Calculated properties

intermetallic FeCo7Pt8 (C2/m, #12), Ru dopant on a Co site (site 4 of 4), site fraction 1/21 by r²SCAN -> N(E) within ~0.4 eV of EF 0.712 states/eV per atom, spin polarization ratio near the Fermi energy -48.76 %, net spin magnetization integrated over the cell 61.32 μB, highest spin moment of any atom 3.387 μB
La2Cu2O5 (Pbam), Y substituting for La, 1 in 8 by r2SCAN+SOC -> N(E) within ~0.4 eV of EF 0.241 states/eV per atom
Ca2MgPt4Ge3 (C222) by r²SCAN -> lattice constant a 5.794 Å, b-axis lattice constant 6.138 Å, cell parameter along the c axis 10.64 Å
nickel indium phosphide Ni5InP (P4/mmm, #123), Sb dopant on a P site, site fraction 1/4 by HSE06 -> substitution energy 2.2 eV
intermetallic Ba3Au (Cmcm, #63), neutral Ba monovacancy (14-fold site), calculated in a cell of 24 atoms by MS-B86bl -> N(E) within ~0.4 eV of EF 1.208 states/eV per atom
Ca6SnSiO2 (I4/mmm, #139) by MACE-MPA-0 (machine-learned potential) (remark: doubtful: the cell and its end members may not have kept one structure) -> enthalpy of mixing ΔH_mix from the Pnma end members Ca3SiO and Ca3SnO 1.809 meV atom⁻¹
YbHBr (P4/nmm, #129) by PBEsol -> volume 19 A^3/atom
intermetallic Hf3TaRh2 (110) (P4/mmm, #123), film 6.9 angstroms in thickness by HSE06 -> WF 4.2 eV
yttrium scandium oxide YScO4 (Cm, #8) by DD-r2SCANH -> computed largest Eg near the Fermi energy 6.484 eV, computed gap between the highest occupied and lowest unoccupied levels 6.484 eV
intermetallic Nb2CrMn (110) (Fm-3m, #225), film 8.6 angstroms in thickness by PBEsol -> N(E) within ~0.2 eV of EF 1.043 states/eV per atom, spin polarization ratio near the Fermi energy -4.22 %, highest spin moment of any atom 1.456 μB
calcium palladium gallium antimonide Ca2Pd4Ga3Sb (P-4m2, #115), neutral Ca monovacancy, 30-atom simulation cell, with respect to the elemental phases by PBEsol -> energy of formation 3.3 eV
intermetallic Ru2Co3Al5 (101) (P4/mmm, #123), film 11.3 angstroms in thickness by r²SCAN -> E_surf 2.9 J/m2
Sn4Ge4Se5Te3 (Pm, #6), atomically thin sheet, 1 ML by LDA (remark: doubtful: the cells may differ in a second way, such as a distortion that only some of them made, so their differences needn't come from the stated change) -> computed energy band gap 0.5 eV
MoAsP (P1, #1) by PET-OMat-S (machine-learned potential) -> isotropic aggregate VS 3.742 km s⁻¹, ΘD (elastic) 490.2 K
potassium titanium sulfide K2TiS3 (C2/c, #15), neutral S monovacancy (3-fold site), calculated in a cell of 24 atoms by r²SCAN -> mean outward displacement of first-shell atoms from the defect site 0.431 Å, largest atomic shift in the host crystal 1.310 Å
aluminum oxide Al2O3 (Pbcn, #60), As dopant on an O site (site 1 of 2), site fraction 1/24 by HSE06 -> computed largest Eg near the Fermi energy 2.132 eV, computed gap between the highest occupied and lowest unoccupied levels 1.757 eV, net spin magnetization integrated over the cell 1 μB, highest spin moment of any atom 0.321 μB; vs observed: undoped Al2O3 (phase not stated): band gap = 8.8 eV
potassium ruthenium sulfide KRuS3 (R-3m, #166) by PBEsol -> polycrystalline shear modulus in the Voigt-Reuss-Hill approximation 14.56 GPa, Young's modulus E in the Hill approximation 37.93 GPa, second-order elastic constant C11 98.62 GPa, second-order elastic constant C12 53.07 GPa, second-order elastic constant C13 12.30 GPa, second-order elastic constant C33 24.11 GPa
intermetallic TaCo7 (Fm-3m, #225), Hf dopant on a Ta site, site fraction 1/4 by r²SCAN -> N(E) within ~0.4 eV of EF 0.724 states/eV per atom, spin polarization ratio near the Fermi energy -67.67 %, net spin magnetization integrated over the cell 39.68 μB, highest spin moment of any atom 2.068 μB
TaNiSi (R-3m), (10-11) surface, 6.6 Å film by HSE06 (remark: doubtful: it includes the strain energy of another functional's geometry) -> E_surf 2.3 J/m2
intermetallic Ca2Au4Ga3Sn (P-4m2, #115), neutral Au monovacancy (site 2 of 3), calculated in a cell of 30 atoms by PBEsol (remark: doubtful: it relaxed to a cell whose proportions differ from the given one's by over 8%) -> N(E) within ~0.4 eV of EF 0.427 states/eV per atom
4Ha-TaSe2, As dopant on a Se site (site 3 of 4), site fraction 1/24 by r2SCAN+D3(BJ) -> substitution energy 1.6 eV
In2Al5P2As5 (Cm, #8), neutral P monovacancy (next to 4 Al), calculated in a cell of 42 atoms by HSE06 (remark: doubtful: the run may have ended in a false, metastable or unconverged electronic or spin state) -> computed largest Eg near the Fermi energy 0.811 eV, computed gap between the highest occupied and lowest unoccupied levels 0.000 eV, net spin magnetization integrated over the cell 0.500 μB, highest spin moment of any atom 0.059 μB
Al7P6As (R3m, #160), neutral Al monovacancy (site 7 of 7), 56-atom simulation cell, with respect to the elemental phases by PET-OMat-S (machine-learned potential) -> energy of formation 4.8 eV
intermetallic Ir2ZnGa (110) (P4/mmm, #123), film 10.6 angstroms in thickness by r2SCAN+SOC -> WF 5.0 eV
intermetallic Zr4ZnIn (C2/m, #12) by r²SCAN -> computed energy band gap 0.0 eV
V3W3Mo2 (Immm), (100) surface, 4.6 Å film by r²SCAN -> average nearest-neighbor distance 2.453 Å, slab thickness d between the centres of the outermost atoms 3.316 Å, shortest interatomic distance 2.310 Å
intermetallic BaPd2Cu3 (P6/mmm, #191), neutral native Ba interstitial, calculated in a cell of 36 atoms by WC -> N(E) within ~0.4 eV of EF 0.324 states/eV per atom
actinium copper fluoride AcCuF6 (R-3m, #166), (11-20) surface, film 7.1 angstroms in thickness by PBEsol -> E_vac − E_CBM 7.9 eV
MgC2 (P42/mnm), (100) surface, 15.7 Å film by r2SCAN+rVV10 -> computed minimum direct band gap 2.790 eV
technetium phosphide Tc2P3 (C2/m, #12), (100) surface, film 10.2 angstroms in thickness by vdW-DF2 (remark: doubtful: it includes the strain energy of another functional's geometry) -> E_surf 0.8 J/m2
NbMoSeTe3 (P3m1, #156), Ta dopant on a Nb site, site fraction 1/4 by HSE12 -> net spin magnetization integrated over the cell 1.994 μB, highest spin moment of any atom 0.524 μB
intermetallic CaY4Pt5 (P4/mmm, #123) by HSE06 -> N(E) within ~0.2 eV of EF 0.407 states/eV per atom